Computed values

GGA-PBEsol predicts that Sr3PbSe4 (P4/mmm) (under biaxial strain of +1% in the (001) plane) (remark: without LO-TO splitting) has a highest phonon wavenumber at q = 0 (without LO–TO splitting) of 158 cm-1.
MACE-MPA-0 (machine-learned potential) gives TiSnO4 (I-4m2) a mean atomic volume of 13.0 Å^3/atom.
r2SCAN meta-GGA predicts that NaLiGa2Se4 (I-4) has a conduction-band effective mass of 0.27 m0.
PET-OMat-S (machine-learned potential) predicts that La6N2Se3S (C2) (remark: without LO-TO splitting) has a highest phonon wavenumber at q = 0 (without LO–TO splitting) of 278 cm-1.
PET-OMAD-S (machine-learned potential) gives GaAl5Sb5As (Cm) (remark: without LO-TO splitting) a highest phonon wavenumber at q = 0 (without LO–TO splitting) of 341 cm-1.
GGA-PBEsol predicts that BaSrPd2Ge6 (Amm2) has an aggregate compressional wave velocity V_P of 4.338 km/s, an aggregate shear-wave velocity V_S of 2.341 km/s and a Debye temperature Θ_D from the average sound velocity of 283.4 K.
GGA-PBEsol predicts that BeGeSb2 (I-42d) has an E_form of 0.07 eV/atom.
SevenNet-l3i5 (machine-learned potential) predicts that Rb5AgSOTe (P4mm) has a mean atomic volume of 41.8 Å^3/atom.
SOGGA predicts that MgHg2S3 (Cm) has a mean atomic volume of 24.2 Å^3/atom.
HSE06 hybrid DFT predicts that CaLaAlGaSi2 (C2/m) has an E_form of -0.58 eV/atom.
HSE06 hybrid DFT predicts that NiCu (Pmma) (using the PtCu cell parameters) has a magnetization M of 0.48 μB/atom.
HSE06 hybrid DFT gives Cu2ZnGeSe3Te (Cm) (remark: doubtful) a calculated E_gap of 0.70 eV.
GAM gives B3N2P (I-4m2) (-2.4% [110] uniaxial strain, lateral dimensions fixed) an elastic strain energy of 7.851 meV/atom and a uniaxial stress σ (positive in tension) of -13.08 GPa.
GGA-PBEsol predicts that Zr2CuSn (P4/mmm) has a D(E) averaged from about 0.2 eV below to about 0.2 eV above E_F of 0.839 states/eV per atom, a Fermi-surface average of v_F of 3.467 10⁵ m/s, a Voigt–Reuss–Hill shear modulus of 40.03 GPa, an E_VRH of 107.8 GPa, an elastic constant C11 of 145.4 GPa and an elastic constant C12 of 88.83 GPa.
OFR2 gives Na4AlInI6 (C2/m) (remark: doubtful) a conduction-band effective mass of 0.32 m0.
rSCAN predicts that LiNbPtZn (F-43m) has an E_form of -0.49 eV/atom.
r2SCAN meta-GGA gives MgBeZn2S4 (R3m) a conduction-band effective mass of 0.24 m0.
SevenNet-l3i5 (machine-learned potential) predicts that MgAg2SnSe4 (P-42m) (remark: without LO-TO splitting) has a highest phonon wavenumber at q = 0 (without LO–TO splitting) of 260 cm-1.
r2SCAN+rVV10 predicts that ilmenite-type zinc tin trioxide (R-3) (uniaxial [0001] strain of +2.4%) has a mean atomic volume of 11.4 Å^3/atom.
HSE06 hybrid DFT gives ordered SnS0.4Te0.6 (Cm) a calculated E_gap of 0.36 eV.
GGA-PBEsol predicts that Ti2Co (I4/mmm) (external pressure of 4 GPa) has a magnetization M of 0.05 μB/atom.
r2SCAN meta-GGA gives magnesium indium selenide (MgIn2Se4) (P-42m) an E_form of -0.92 eV/atom.
r2SCAN meta-GGA gives SrAlInSnO6 (R3) (under biaxial strain of +1% in the (11-20) plane) a lowest zone-centre optic mode frequency (negative when imaginary) of 98.73 cm-1, an ε_∞ (isotropic average) of 3.197 and an isotropically averaged refractive index n(λ → ∞) of 1.788.
r2SCAN meta-GGA predicts that In2Ga2AlAs5 (I-4m2) has an E_form of -0.45 eV/atom.